## single Mo adatom on the Co(0001) surface alloy with 25 at.% Pt in the outermost layer
r²SCAN+rVV10 results
remark: this method missed its lab check on metal adatoms; functionals disagree on its spin; the added element's arrangement is assumed
energy of adsorption from the free atom (negative for stable adsorption): -3.412 eV

## (101)-oriented anatase TiO₂ with a clean surface, reaction MoO2Cl* → MoO2* + Cl* (further dissociation; following MoO2Cl2 → MoO2Cl* + Cl*; the grafted Mo is bonded to two O of the surface), in-plane supercell area 1.16 nm²
transition-state theory on HSE06-D3(BJ)//r²SCAN+rVV10 results
remark: not checked against measurements
log k (base 10, s⁻¹), 100 °C: -2.7
log k (base 10, s⁻¹), 200 °C: 0.4
log k (base 10, s⁻¹), 300 °C: 2.5
log k (base 10, s⁻¹), 400 °C: 3.9

## gas-phase reaction Zr(nBu)(NMe2)3 → ZrH(NMe2)3 + C4H8, C4H8: 1-butene
ωB97M(2)//PBE0-D3(BJ) results
remark: not checked against measurements
reaction enthalpy ΔH_r at T = 298 K: 109.5 kJ mol⁻¹

## dissociative attachment reaction e⁻ + [ZnF₂]2(g) → ZnF₂⁻(g) + ZnF₂(g)
r²SCAN-D4//ωB97X-D3(BJ) results
remark: not checked against measurements
thermodynamic energy threshold E_thr at 0 K: 0.31 eV